DFT results

1. Ru1 Ta2 W2 [I4/mmm, #139], iron dopant on a ruthenium site, on 1 of 5 sublattice sites: PET-OMat-S (machine-learned potential) substitution energy 0.57 eV
2. Ga1 P1 Ta4 [P4/mcc, #124], zinc dopant on a gallium site, on 1 of 4 sublattice sites: DFT-r2SCAN substitution energy 0.57 eV
3. rock-salt CdS, calcium dopant on a cadmium site, on 1 of 16 sublattice sites: optPBE-vdW substitution energy -3.45 eV
4. Cd4 Hg3 Mg1 S8 [P3m1, #156], aluminum dopant on a mercury site (site 3 of 3), on 1 of 9 sublattice sites: DFT-HSE06 (remark: doubtful: it includes the strain energy of another functional's geometry) substitution energy -1.45 eV
5. PdF4 [I41md], Ir substituting for Pd, 1 in 8: DFT-PBEsol (remark: doubtful: two programs disagree under PBEsol) substitution energy -1.12 eV
6. Mg6ZnGa [I4/mmm], Li substituting for Ga, 1 in 5: rVV10 (remark: doubtful: it includes the strain energy of another functional's geometry) substitution energy -0.01 eV
7. Co1 Pt1 Zn2 [Fm-3m, #225], copper dopant on a zinc site, on 1 of 16 sublattice sites: DFT-HSE06 (remark: doubtful: it includes the strain energy of another functional's geometry) substitution energy -6.79 eV
8. cubic perovskite BaMoO3 [Pm-3m], Cs substituting for Ba, 1 in 8: DFT-r2SCAN (remark: doubtful) substitution energy 2.96 eV